Calculated properties

When the reaction O-H* + Si2Cl6 → O-Si(SiCl3)Cl2* + HCl (first ligand exchange; SiCl3 = trichlorosilyl) on α-cristobalite SiO2(101) with 4.9 single Si-OH groups per nm² (1.63 nm² surface cell) is calculated with transition-state theory on ωB97M-V//r²SCAN+rVV10 (remark: r2SCAN+rVV10 missed its lab check on barriers), the common logarithm of the barrier-crossing frequency per free site, in s⁻¹, from the gas at 1 Torr and 100 °C is -2.7, the common logarithm of the barrier-crossing frequency per free site, in s⁻¹, from the gas at 1 Torr and 200 °C is -2.3, the common logarithm of the barrier-crossing frequency per free site, in s⁻¹, from the gas at 1 Torr and 300 °C is -2.0, the common logarithm of the barrier-crossing frequency per free site, in s⁻¹, from the gas at 1 Torr and 400 °C is -1.8, the log10 of the rate coefficient in s⁻¹ for crossing the barrier out of the adsorbed state at 100 °C is 1.8 and the log10 of the rate coefficient in s⁻¹ for crossing the barrier out of the adsorbed state at 200 °C is 3.9.
When the gas-phase silylation Cu(Me-amd) + SiH4 → Cu(SiH3) + HMe-amd (HMe-amd: N,N'-dimethylacetamidine, Me-amd: N,N'-dimethylacetamidinate) is calculated with r²SCAN-D4//ωB97X-D3(BJ) (remark: not checked against measurements), the enthalpy change of the reaction at 298 K is -19.0 kJ mol⁻¹.
We ran r2SCAN on an In atom (with a share of the trapped electrons; neighbours O at 2.08, 2.13 and 2.14 Å; nearest metal In at 2.66 Å; 4.4 Å from the defect) at interstitial H (charge -1; as a hydroxyl; nearest metals Zn at 2.2 Å, Zn at 2.3 Å, In at 2.5 Å, Zn at 2.7 Å and Zn at 2.9 Å) in a-InGaZnO (In:Ga:Zn = 1:1:4) (remark: such values missed their lab check, which had only other elements; a learned potential made the glass; metals trap two of the electrons, and in HSE06 such forms are almost never as stable as charge +1; includes a lasting rearrangement of the glass) and found that its C_Q(¹¹⁵In) is -408 MHz and its quadrupolar asymmetry parameter η_Q is 0.24.
When an O atom (bonded to 1 In, 2 Ga and 1 Zn; 3.59 Å from the defect) at an O vacancy (charge 0; the missing O was bonded to 1 In, 1 Ga and 1 Zn; nearest metals Zn at 1.7 Å, In at 2.0 Å, Ga at 2.6 Å, Zn at 3.2 Å and Ga at 3.6 Å) in a-InGaZnO (In:Ga:Zn = 1:3:2) is calculated with r2SCAN (remark: such values missed their lab check; a learned potential made the glass), the ¹⁷O QCC (C_Q) is 2.51 MHz and the quadrupolar asymmetry parameter η_Q is 0.56.
We ran optB88-vdW//r²SCAN+rVV10 on Mo(CO)6 adsorbed on a full inhibitor layer of acetic acid (bound by AcOH + OH* → C2H3O2* + H2O; 5.4 per nm²) on amorphous Al2O3 with 7.2 OH per nm² (1.11 nm² cell) (remark: not checked against measurements; one patch of a glass that a learned potential made; the reference layer relaxed to a lower form; the slab has a lower form) and found that its E_ads of the molecule (negative = bound) is -0.69 eV.
We ran r2SCAN on a substitutional bismuth impurity (BiSi) in Si-I (net charge +1 e) and found that its Bi–Si interatomic distance (4 closest Si neighbours) is 2.63 Å and its stretching force constant between bismuth and each of its 4 nearest silicon atoms is 7.2 eV/Å².
We ran optB88-vdW//rev-vdW-DF2 on the reaction Rh(CH2CHCH2)(CO)* → Rh(CH2CHCH2)* + CO* on Si-terminated MnP-type RhSi(011) (axes b < a < c) (remark: the same calculation in rev-vdW-DF2 missed its lab check; only an estimate, as no saddle converged) and found that its energy barrier for the surface reaction from the adsorbed initial state is 1.37 eV.
We ran rev-vdW-DF2 on the reaction OH* → H* + O* on Si-terminated tetragonal MoSi2(112) precovered with 7.3 O per nm² (surface cell area 1.24 nm²) (remark: this method missed its lab check on clean surfaces' barriers; the surface itself rearranges; the layer rearranges into a lower form than its reference; the layer has a lower arrangement that the search missed; counts from the reactant's rearranged layer; may include a further rebuilding of the surface) and found that its energy barrier for the surface reaction from the adsorbed initial state is 0.44 eV and its reverse barrier referenced to the products adsorbed separately is 1.57 eV.
When an aluminum monovacancy (VAl) in Ni2Al3 (space group P-3m1) (aluminum site, Wyckoff 1a) is calculated with PBEsol + defect scattering theory (remark: not checked against measurements), the direction-averaged residual resistivity per atomic percent in the dilute limit is 14.6 μΩ cm per at.%.
We ran HSE06 on r²SCAN geometries on an O atom (bonded to 1 In and 2 Ga; 2.76 Å from the defect) at an O vacancy holding one H (charge +1; as H on metal; the missing O was bonded to 1 In and 3 Ga; nearest metals Ga at 2.1 Å, Ga at 2.1 Å, In at 2.2 Å, Ga at 2.4 Å and Ga at 3.2 Å) in amorphous In-Ga-O with In:Ga = 1:2 (remark: such values missed their lab check; a learned potential made the glass) and found that its ¹⁷O QCC (C_Q) is 5.43 MHz.
We ran r²SCAN+rVV10 on rev-vdW-DF2 geometries on an ordered monolayer of the thiol C11H24S (R-SH → RS* + ½ H2, R = undecyl) on unmodified molybdenum (110) (packing density 4.77 molecules/nm², 1 per supercell) (remark: not checked against measurements) and found that its grafting energy per molecule from the vapour onto the ungrafted surface (favourable when negative) is -3.49 eV and its work function of the surface without the monolayer is 4.76 eV.
We ran RPBE ΔSCF on r²SCAN+rVV10 geometries on a C atom (bonded to 3 H and Al, and to Ru of the surface) of intact adsorbed AlMe2Cl on pristine RuAl (110) facet (adsorbed at a surface density of 1.00 × 10¹⁴ per cm²) (remark: not checked against measurements; at best metastable, as a reacted form is lower) and found that its C 1s core-level shift with respect to C bound to 3 H and Al in gaseous dimethylaluminum chloride, after addition of the adsorbate-free surface work function is -1.50 eV.
We ran a collision-limit estimate on r²SCAN-D4//PBE0-D3(BJ) with Lindemann falloff on the gas-phase reaction PtF2 → PtF + F (remark: not checked against measurements; spin-orbit coupling is treated only roughly; the program warned about an electronic state) and found that its log k upper limit (base 10, k in s⁻¹) at 300 °C and 100 Pa N2 is -32.3.
We ran ωB97M-V//ωB97X-D3(BJ) on gaseous ReOBr (name: bromooxorhenium) and found that its spin multiplicity of the lowest electronic state is 3.
When a Ga atom (neighbours O at 1.85, 1.87 and 1.87 Å; H at 1.61 Å; nearest metal Ga at 2.79 Å; 1.61 Å from the defect) at an O vacancy holding one H (charge 0; as H on metal; the missing O was bonded to 2 Ga and 1 Zn; nearest metals Ga at 1.6 Å, Ga at 1.8 Å, Zn at 2.2 Å, Ga at 2.9 Å and Ga at 3.1 Å) in amorphous Ga-Zn oxide (Ga:Zn = 5:1) is calculated with HSE06 on r²SCAN geometries (remark: a learned potential made the glass; it may ionize in a larger cell; this form is never the stable one in HSE06), the s-like net spin within the atom's PAW radius is -0.009 electrons, the p spin population ρ_p inside the atom's PAW sphere is 0.008 electrons and the on-site d spin population (PAW sphere) is 0.020 electrons.
When C15 Laves phase TaV2 (r²SCAN geometry) is calculated with r²SCAN with spin–orbit coupling, the ballistic conductance per unit area across the (001) plane is 0.694 ×10¹⁵ S/m², the ballistic conductance per unit area across the (110) plane is 0.699 ×10¹⁵ S/m² and the ballistic conductance per unit area across the (111) plane is 0.696 ×10¹⁵ S/m².
We ran r2SCAN on a Zn atom (bonded to 4 O; 3.22 Å from the defect) at an O vacancy holding one H (charge +1; as H on metal; the missing O was bonded to 2 In and 2 Zn; nearest metals In at 1.9 Å, Zn at 2.5 Å, In at 2.6 Å, Zn at 3.0 Å and Zn at 3.4 Å) in a-InGaZnO (In:Ga:Zn = 1:1:2) (remark: not checked against measurements; a learned potential made the glass; without the cell's charged background, about 0.2 eV higher per unit of positive charge; with the core hole its sign may differ) and found that its initial-state Zn 1s core-level shift (CLS) from the mean Zn binding energy in the defect-free film is -0.26 eV and its initial-state zinc 1s core-electron binding energy minus that of the same atom without the defect is -0.19 eV.
We ran rev-vdW-DF2 on CCO(ads) → C2(ads) + O(ads) on Ru(0001) at an O precoverage of 13.8 nm⁻² (surface cell area 1.02 nm²) (remark: not checked against measurements) and found that its reaction energy with each species adsorbed separately is 3.67 eV.
When I atom transfer from adsorbed SiICH3 to the Si-terminated NbSi2(10-12) surface, leaving SiCH3* is calculated with optB88-vdW//rev-vdW-DF2 (remark: not checked against measurements), the reaction energy with each species adsorbed separately is -0.93 eV.
We ran HSE06+D3(BJ)//r²SCAN+rVV10 on titanium cluster (n = 2) on a monolayer WSe2 support (unreacted with the surface) (remark: the same calculation in r2SCAN+rVV10 missed its lab check) and found that its energy of the heaped or upright form less the flat-lying form is 0.85 eV.
When disorder due to antisite defects in NiAl (space group Pm-3m) (long-range order parameter S = 0.91, with 1 fully ordered and 0 fully disordered, static lattice, directionally averaged) is calculated with LDA + Kubo-Greenwood on PBEsol geometries (remark: not checked against measurements), the ρ_res is 15.2 μΩ cm.
When a dangling bond on a Si atom back-bonded to three Si, near the interface between SiO2 and Si-strained Si0.75Ge0.25(001) (0.8 Å into the Si0.75Ge0.25 from interface 2, total charge -1, reaction: Si-H + H in a bond of the channel → bare Si + H2) is calculated with HISS + transition-state theory with a kT/h prefactor (remark: one path at one site in one model; the bonds that change differ from those named; the reactants have a lower arrangement; the same calculation in HSE06 missed its lab check), the log10 of the zero-point-energy-corrected forward reaction frequency in Hz (s⁻¹) at 125 °C is 0.9 and the log10 of the zero-point-energy-corrected forward reaction frequency in Hz (s⁻¹) at 400 °C is 6.0.
We ran r²SCAN+rVV10 on the reaction SiCl2(g) + H* → SiHCl2* (insertion in a surface bond) at a surface Ge atom on H/Ge(001)-(2×1) (2.56 nm² surface cell) and found that its R(Si-Ge) in the transition-state geometry, new bond is 2.43 Å, its R(Si-H) in the transition-state geometry, new bond is 1.64 Å, its R(Ge-H) in the transition-state geometry, bond broken is 1.99 Å and its lower bound on the size of the imaginary frequency along the reaction coordinate at the TS is 413 cm-1.
We ran PBE0-D3(BJ)//ωB97X-D3(BJ) on dissociative attachment (e + MgO → Mg + O⁻, gas phase) (remark: not checked against measurements) and found that its minimum energy thermochemically required for the reaction at 0 K is 0.93 eV.
We ran ωB97X-D3(BJ) on gaseous IrS3 (name: iridium trisulfide) and found that its stockholder (Hirshfeld) charge on Ir is 0.14 e, its minimum Hirshfeld atomic charge q(S) is -0.06 e, its maximum Hirshfeld partial charge among the S atoms is -0.02 e, its Hirshfeld spin population on the Ir atom is 0.30, its minimum S atomic spin population (Hirshfeld) is -0.45 and its maximum Hirshfeld spin population ρ_s(S) is 0.57.
When the gas-phase reaction RhCl(PF3)2 → Rh(PF3)2 + Cl is calculated with ωB97M-V//PBE0-D3(BJ) (remark: not checked against measurements), the bond dissociation enthalpy (BDE) at 298 K is 353.9 kJ mol⁻¹, the reaction free energy at 298 K and 1 bar is 313 kJ mol⁻¹, the reaction free energy at 500 K and 1 bar is 283 kJ mol⁻¹ and the reaction free energy at 700 K and 1 bar is 254 kJ mol⁻¹.
We ran r²SCAN+rVV10 on the etch step (*Ge)(*GeH)(*Si)Si(OH) + HF(g) + HF(g) → (*GeH)(*Si)SiF(OH) + *GeH + HF(g) (HF breaking the Si-Ge back bond, with a second HF as the proton's relay) on (100) surface of Si0.5Ge0.5 whose dimers each carry OH on silicon and H on germanium, on alternate sides of the row (reacting Si initially bonded to O (1.66 Å), Si (2.36 Å), Ge (2.39 Å) and Ge (2.47 Å), breaking the 2.39 Å bond, cell area 1.22 nm²) (remark: this method missed its lab check on barriers; one random arrangement of the alloy) and found that its activation barrier relative to the adsorbed reactants is 1.67 eV, its barrier height relative to the separated reactants is 0.20 eV and its transition-state energy relative to the adsorbed products is 1.42 eV.
When RuCp2 adsorbed on bare anatase TiO2(101) (0.86 intact molecules per nm²) is calculated with RPA@PBEsol//r²SCAN+rVV10 (remark: not checked against measurements), the adsorption energy (negative if bound) is -0.53 eV.
When an isolated pair of neutral Si and Pb atoms (lowest electronic state found, head-on collision, by centre-of-mass energy) is calculated with scalar-relativistic MP2 (remark: not checked against measurements), the distance of closest approach at 300 eV is 0.836 Å.
When CH2NCHC(CH2)O* → CH2C(O)CHNCH* + H* on Cu(111) is calculated with rev-vdW-DF2 (remark: not checked against measurements), the reaction energy with each species adsorbed separately is 0.75 eV.
We ran r²SCAN+rVV10 on a slab model of the monoclinic Hf0.5Zr0.5O2 (111) surface (P21/c, free-standing, 5 cation layers) (4 additional O incorporated as peroxide at each surface, cell area 49 Å², Hf and Zr on alternating atomic planes) (remark: not checked against measurements) and found that its effective coordination number CN_eff for cation plane 1, starting from the termination with the higher vacuum level is 7.1, its effective coordination number CN_eff for cation plane 2, starting from the termination with the higher vacuum level is 6.7, its effective coordination number CN_eff for cation plane 3, starting from the termination with the higher vacuum level is 6.7, its effective coordination number CN_eff for cation plane 4, starting from the termination with the higher vacuum level is 6.7 and its effective coordination number CN_eff for cation plane 5, starting from the termination with the higher vacuum level is 7.2.
We ran a collision-limit estimate on ωB97M(2)//PBE0-D3(BJ) on the gas-phase reaction GeCl3(NEtMe) → GeCl3 + NEtMe (remark: not checked against measurements) and found that its log₁₀ of the upper-bound high-pressure-limit rate coefficient in s⁻¹ at 200 °C is -14.6, its log₁₀ of the upper-bound high-pressure-limit rate coefficient in s⁻¹ at 300 °C is -8.6 and its log₁₀ of the upper-bound high-pressure-limit rate coefficient in s⁻¹ at 400 °C is -4.4.